Crystal & Space group & System & Method & Remark & Surface formation energy [J/m^2] \\
\hline
VPdAu & I4mm & (1 1 0) facet, film thickness 9.7 Å & DFT (r2SCAN) & - & 1.73 \\
Y₆Al₂O & Fm3̄m & (1 1 1) facet, film thickness 5.5 Å & HISS & doubtful: it includes the strain energy of another functional's geometry & 1.08 \\
FePd3Cu & Cmcm & (001) surface, 3.9 Å film & GAM & doubtful: it includes the strain energy of another functional's geometry & 1.42 \\
Fe₈N & I4/mmm & (1 0 1) facet, film thickness 4.1 Å & MACE-MPA-0 (machine-learned potential) & - & 2.39 \\
LaPTe & Pnma & (010) surface, 6.0 Å film & DFT (PBEsol) & - & 0.98 \\
CoPdNi3 & R3m & (11-20) surface, 3.8 Å film & DFT (LDA) & doubtful: it includes the strain energy of another functional's geometry & 2.86 \\
CdHgTe₂ & I4̄2d & (1 1 0) facet, film thickness 13.8 Å & DFT (PBEsol) & - & 0.22 \\
IrTe5 & C2/m & (010) surface, 10.2 Å film & hybrid DFT (HSE06) & doubtful: it includes the strain energy of another functional's geometry & 0.61 \\
WIr₂In & P4/mmm & (1 1 0) facet, film thickness 4.0 Å & SevenNet-0 (machine-learned potential) & - & 1.57 \\
calcium fluorotitanate (CaTiF₆) & C2/m & (1 0 0) facet, film thickness 4.1 Å & SevenNet-l3i5 (machine-learned potential) & - & 0.38 \\
YNi₄ZnSn₂ & R3̄m & (112̄0) facet, film thickness 8.4 Å & hybrid DFT (HSE06) & doubtful: it includes the strain energy of another functional's geometry & 1.35 \\
Co₂PtNi₂Al₅ & P4/mmm & (1 0 1) facet, film thickness 5.5 Å & DFT (r2SCAN) & doubtful & 2.19 \\
Pd₇Cu₄In & P1̄ & (0 0 1) facet, film thickness 6.6 Å & DFT (r2SCAN) & - & 1.56 \\
ScInAl₂N₄ & P3m1 & (112̄0) facet, film thickness 8.3 Å & DFT (r2SCAN) & - & 1.51 \\
Mg₂Pd₅Al & Pbam & (1 0 0) facet, film thickness 10.8 Å & r2SCAN+SOC & doubtful: it includes the strain energy of another functional's geometry & 1.63 \\
Ru₃Co₂Ni₂ & Cm & (0 1 0) facet, film thickness 5.1 Å & DFT (PBEsol) & - & 2.98 \\
MgTi₂Pt₂ & P4/mbm & (1 0 0) facet, film thickness 7.5 Å & DFT (PBEsol) & - & 2.34 \\
Ba3Ag4Sn2 & C2/m & (010) surface, 7.2 Å film & HISS & doubtful: it includes the strain energy of another functional's geometry & 0.66 \\
gadolinium orthoniobate (GdNbO₄) & C2/c & (0 1 0) facet, film thickness 5.5 Å & PET-OMat-S (machine-learned potential) & - & 0.91 \\
PdZn₃ & Pm3̄m & (1 1 1) facet, film thickness 6.6 Å & DFT (PBEsol) & - & 1.10 \\
CuInSn₂ & P4/mmm & (1 1 0) facet, film thickness 9.1 Å & HSEsol & doubtful: it includes the strain energy of another functional's geometry & 0.47 \\
TiMo₈ & C2/m & (0 1 0) facet, film thickness 4.4 Å & DFT (r2SCAN) & - & 2.90 \\
MoNi₂Zn & P4/mmm & (1 1 0) facet, film thickness 9.3 Å & DFT (LDA) & doubtful: it includes the strain energy of another functional's geometry & 2.64 \\
PdCrO4 & I41md & (100) surface, 9.5 Å film & HISS & doubtful: it includes the strain energy of another functional's geometry & 1.14 \\